Calculated properties

LiCu4 (I4/m); DFT-r2SCAN; shear modulus: 47 GPa; Young's modulus: 124 GPa
R-3m MgCN2(01-12) on C2/m GaTe(20-1); r2SCAN+rVV10; work of separation: 0.237 J/m²; shortest distance across: 3.20 Å; interface dipole: 0.0900 eV
rhombohedral Bi2Se3 (0001) with a scheelite-type ZrGeO4 (001) overlayer; r2SCAN+rVV10 with HSE06 band edges; valence offset (film less substrate): -2.84 eV; conduction offset (film less substrate): 2.76 eV
1L-WSe2 supported on Ag (111); r2SCAN+rVV10 with HSE06 band edges (remark: this method failed a lab check: a barrier's change between two contacts, against spectra); electron barrier: 0.518 eV; hole barrier: 1.23 eV
cubic InP (100) with a cubic LaN (100) overlayer; r2SCAN+rVV10 with HSE06 band edges; valence offset (film less substrate): 0.0892 eV; conduction offset (film less substrate): -0.651 eV
Pm-3m ZrRh3(110) on Pnma PtSi(101); r2SCAN+rVV10; work of separation: 4.26 J/m²; shortest distance across: 2.22 Å; contact potential: -0.607 eV
Ti0.9Ga0.1O1.95/4H-SiC; DFT-r2SCAN (remark: a learned potential made the glass); insulator density: 3.49 g/cm³; insulator's optical permittivity: 4.62
orthorhombic Bi2SiO5 (100) with a mullite-type Bi2Al4O9 (100) overlayer, fit 2; r2SCAN+rVV10 with HSE06 band edges; valence offset (film less substrate): 0.855 eV; conduction offset (film less substrate): 0.977 eV
cubic ZrO2 (111)/cubic C (110) interface, fit 2; r2SCAN+rVV10; shortest distance across: 1.41 Å
Fm-3m LaH2(111) on Im-3m W(110); r2SCAN+rVV10; work of separation: 2.52 J/m²; shortest distance across: 1.87 Å; contact potential: -2.46 eV
P-3m1 Cs2PtC2(10-10) on I-42d CuGaS2(101); r2SCAN+rVV10 with HSE06 band edges; valence offset (film less substrate): 1.81 eV; conduction offset (film less substrate): 1.14 eV
hexagonal Pd2Si (11-21)/orthorhombic BaAg2 (011) interface; r2SCAN+rVV10; work of separation: 1.76 J/m²; shortest distance across: 2.66 Å; contact potential: 2.73 eV